| Formula | System | Theory | Remark | Result |
|---|---|---|---|---|
| (0001)-oriented crystalline SiO2 (α-quartz) with 9.7 geminal surface hydroxyls per nm² | surface O atom (bonded to H and Si, and to Si of the adsorbate; donating an H bond to O; 0.1 Å below the adsorbate-free surface's top heavy atom) beside intact adsorbed SiF2, at a coverage of 0.70/nm² | HSE06 ΔSCF on r2SCAN+rVV10 geometries | its lab check passed, but had no case like this | BE(O 1s) relative to E_vac of the surface prior to adsorption (single-line experimental calibration) 538.81 eV; ΔBE(O 1s) vs. the substrate peak 0.83 eV |
| (0001)-oriented AlN with three-quarters of a monolayer of fluorine atoms, referenced to the topmost aluminum layer | O atom (bonded to C, and to Al of the surface) of intact adsorbed acetylacetone (enol), at a coverage of 1.00/nm² | r2SCAN ΔSCF on r2SCAN+rVV10 geometries | its lab check passed, but had no case like this; the slab has an unscreened polarization field; the slab's own field lowers the top's lines by roughly 0.55 eV against the substrate's; a bond of the surface opens | BE(O 1s) relative to E_vac of the surface prior to adsorption (single-line experimental calibration) 538.61 eV |
| hydroxylated monoclinic ZrO2(-111), with 4.5 bridging OH per nm² | surface O atom (bonded to Zr, and to Ta of the adsorbate; 0.3 Å above the adsorbate-free surface's top heavy atom) beside the adsorbed product of the step O-H* + TaCl5 → O-TaCl4* + HCl, coverage 0.75 per nm² | HSE06 ΔSCF on r2SCAN+rVV10 geometries | its lab check passed, but had no case like this; the product may have lower forms | BE(O 1s) relative to E_vac of the surface prior to adsorption (single-line experimental calibration) 535.20 eV; ΔBE(O 1s) vs. the substrate peak 0.57 eV |
| amorphous HfO2 with 6.7 OH per nm² | surface O atom (bonded to 2 Hf, and to Ta of the adsorbate; 1.0 Å below the adsorbate-free surface's top heavy atom) beside the adsorbed product of the step O-H* + Ta(NtBu)(NEt2)3 → O-Ta(NtBu)(NEt2)2* + HNEt2, coverage 0.84 per nm² | HSE06 ΔSCF on r2SCAN+rVV10 geometries | its lab check passed, but had no case like this; one small patch, and a learned potential made the glass; the product may have lower forms | BE(O 1s) relative to E_vac of the surface prior to adsorption (single-line experimental calibration) 534.61 eV; ΔBE(O 1s) vs. the substrate peak 0.26 eV |
| hydroxylated wurtzite ZnO(10-10), with 3.0 terminal OH, 3.0 bridging OH and 3.0 H2O per nm² of surface | surface O atom (bonded to Zn, and to Si of the adsorbate; accepting an H bond from O; level with the adsorbate-free surface's top heavy atom) beside the adsorbed product of the step O-H* + SiCl4 → O-SiCl3* + HCl, at a coverage of 0.75/nm² | PBEsol ΔSCF on r2SCAN+rVV10 geometries | its lab check passed, but had no case like this; the product may have lower forms | BE(O 1s) relative to E_vac of the surface prior to adsorption (single-line experimental calibration) 535.78 eV; ΔBE(O 1s) vs. the substrate peak 0.73 eV |
| bare (0001) surface of α-Al2O3 | O atom (bonded to C, and to Al of the surface; O-C 1.24 Å, O-surface Al 1.95 Å) of intact adsorbed dicobalt hexacarbonyl tert-butylacetylene, at a coverage of 0.73/nm² | HSE06 ΔSCF on r2SCAN+rVV10 geometries | its lab check passed, but had no case like this; a bond of the surface opens; less sure, as electrons probably drifted into a level that the hole pulls down | BE(O 1s) relative to E_vac of the surface prior to adsorption (single-line experimental calibration) 537.73 eV; ΔBE(O 1s) vs. the substrate peak 2.49 eV |
| Ru(0001)-p(2×2)-O (θ = 1/4, hcp sites) | O atom (bonded to W, and to Ru of the surface) of intact adsorbed WOCl4, at a coverage of 0.99/nm² | PBEsol ΔSCF on r2SCAN+rVV10 geometries | its lab check passed, but had no case like this; at best metastable, as a reacted form is lower | EB(O 1s) (EF = 0, calibrated to one experimental line) 530.64 eV |
| uncovered (110) face of tungsten | O atom (in ClOW; bonded to W, and to W of the surface) of reacted WOCl4 (split into ClOW (on W) and 3 × Cl (on W)), at a coverage of 0.88/nm² | PBEsol ΔSCF on r2SCAN+rVV10 geometries | its lab check passed, but had no case like this; other products may be lower | EB(O 1s) (EF = 0, calibrated to one experimental line) 530.28 eV |
| (0001) face of hexagonal-phase La2O3 after hydroxylation, with OH at an areal density of 10.0 nm⁻² | surface O atom (bonded to H and 2 La, and to Al of the adsorbate; 0.2 Å above the adsorbate-free surface's top heavy atom) beside the adsorbed product of the step O-AlMeCl* + H2O → O-AlCl(OH)* + CH4 (earlier: AlMe2Cl monomer binds at O-H and loses Me as CH4), at a coverage of 0.83/nm² | HSE06 ΔSCF on r2SCAN+rVV10 geometries | its lab check passed, but had no case like this; one of several forms of this termination; the surface is metastable, as it has a lower form; the product may have lower forms; a little less sure, as it converged slowly | BE(O 1s) relative to E_vac of the surface prior to adsorption (single-line experimental calibration) 535.71 eV |
| (000-1) face of SiC (4H polytype) in which every outermost carbon atom carries one hydrogen atom | O atom (in HO2; bonded to O, and to C of the surface) of reacted O2 (turned into HO2 (with H from the slab, on C)), at a coverage of 1.02/nm² | PBEsol ΔSCF on r2SCAN+rVV10 geometries | other products may be lower; less sure, as electrons probably drifted into a level that the hole pulls down | BE(O 1s) relative to E_vac of the surface prior to adsorption (single-line experimental calibration) 536.62 eV |
| fluorinated (111) surface of cubic bixbyite In2O3 with 3.4 bridging F atoms per nm² | surface O atom (bonded to H and 3 In; donating an H bond to O; 0.9 Å below the adsorbate-free surface's top heavy atom) beside reacted acetylacetone (enol) (split into C5H7O2 (on In) and H (on O)), at a coverage of 0.56/nm² | HSE06 ΔSCF on r2SCAN+rVV10 geometries | its lab check passed, but had no case like this; other products may be lower | BE(O 1s) relative to E_vac of the surface prior to adsorption (single-line experimental calibration) 537.52 eV; ΔBE(O 1s) vs. the substrate peak 2.15 eV |
| Ge(100)-(2×1), with one OH and one H on each dimer, and every OH on the same side of the row | surface O atom (bonded to Ge, and to Al of the adsorbate; 0.1 Å above the adsorbate-free surface's top heavy atom) beside the adsorbed product of the step O-H* + AlCl3 → O-AlCl2* + HCl, coverage 0.78 per nm² | HSE06 ΔSCF on r2SCAN+rVV10 geometries | its lab check passed, but had no case like this; the product may have lower forms | BE(O 1s) relative to E_vac of the surface prior to adsorption (single-line experimental calibration) 534.62 eV |